Calculations on strontium manganese arsenide (Sr2MnAs2) in Ibam with r2SCAN+rVV10 yield a highest phonon frequency ω_max of 240 1/cm, a highest LO phonon frequency at Γ of 239 1/cm, a phonon band center of 134 1/cm, a ΘD from the first moment of the phonon DOS of 257 K, a maximum phonon gap of 0 1/cm and a zero-point vibrational energy of 24.9 meV atom⁻¹.

With r²SCAN, we obtain for glaserite-type Rb3NaRu2O8 a highest phonon frequency ω_max of 888 1/cm and a highest LO phonon frequency at Γ of 886 1/cm.

With r2SCAN+rVV10, we obtain for WMoSe2S2 in P3m1 a highest phonon frequency ω_max of 462 1/cm, a highest LO phonon frequency at Γ of 462 1/cm, a phonon band center of 242 1/cm, a ΘD from the first moment of the phonon DOS of 465 K, a maximum phonon gap of 0 1/cm and a zero-point vibrational energy of 45.0 meV atom⁻¹.

With r²SCAN, we obtain for YAlO3 in Cmcm (remark: has imaginary modes) a highest phonon frequency ω_max of 953 1/cm.

Calculations on scandium titanium oxide (Sc2Ti4O9) in Cc with r2SCAN+U yield a highest phonon frequency ω_max of 713 1/cm, a highest LO phonon frequency at Γ of 713 1/cm, a phonon band center of 367 1/cm, a ΘD from the first moment of the phonon DOS of 704 K, a maximum phonon gap of 0 1/cm and a zero-point vibrational energy of 68.2 meV atom⁻¹.

Calculations on Cs2Li2GeO4 in P-1 with r²SCAN yield a highest phonon frequency ω_max of 774 1/cm, a highest LO phonon frequency at Γ of 774 1/cm, a phonon band center of 315 1/cm, a ΘD from the first moment of the phonon DOS of 605 K, a maximum phonon gap of 46 1/cm and a zero-point vibrational energy of 58.7 meV atom⁻¹.

With r²SCAN, we obtain for CdSO4·H2O in P21/c a highest phonon frequency ω_max of 3344 1/cm, a highest LO phonon frequency at Γ of 3344 1/cm, a phonon band center of 737 1/cm, a ΘD from the first moment of the phonon DOS of 1414 K, a maximum phonon gap of 1557 1/cm and a zero-point vibrational energy of 137.0 meV atom⁻¹.

With r²SCAN, we obtain for barium ruthenium oxide (Ba2Ru3O10) in C2/m (remark: has imaginary modes; may be too low, without LO-TO splitting) a highest phonon frequency ω_max of 739 1/cm.